First-principles data

Formula, Symmetry, Case, Functional, Result
Mg₂TiC₂, No. 164, -, r²SCANh, volumetric mass density 2.96 g/cm^3; E_hull (compound itself excluded from the hull) 380 meV per atom
CrReO₅, No. 85, -, r2SCAN meta-GGA, formation energy -1.77 eV atom⁻¹
Fe₅O₈, No. 12, -, r²SCAN+U, formation energy -1.54 eV atom⁻¹
Ba₂PdO₂Cl₂, No. 139, -, HSEsol, magnetic moment 0.00 μB per atom
DyGa3Ge3, R3, -, r2SCAN meta-GGA, formation energy -0.31 eV atom⁻¹
K2TcOF4, P4/mmm, -, r2SCAN meta-GGA, formation energy -2.61 eV atom⁻¹
BaAl₂GeSi, No. 123, treated as non-magnetic, r2SCAN meta-GGA, atomic volume 23.4 Å³ per atom
V3O2F4, P42/mnm, -, r2SCAN meta-GGA, volumetric mass density 4.29 g/cm^3; E_hull (compound itself excluded from the hull) 6 meV per atom; cohesive energy (E_coh) 5.57 eV atom⁻¹